DFT results

At the HSE06 hybrid DFT level, Ti on Si's site next to a vacancy of Si in 4H-SiC [P63mc] (4H polytype, charge -3, spin 1/2, on the hexagonal site of Si and the quasi-cubic site of Si, about C1 symmetry, nucleus: C with 4 Si at 1.88 to 1.91 Å, 2.91 Å from the atom with the most spin) shows a principal ¹³C hyperfine value (smallest in size) of 9.85 MHz, a principal ¹³C hyperfine value (middle in size) of 10.1 MHz, a principal ¹³C hyperfine value (largest in size) of 25.8 MHz and a core-polarization part of the isotropic ¹³C hyperfine coupling of -5.52 MHz.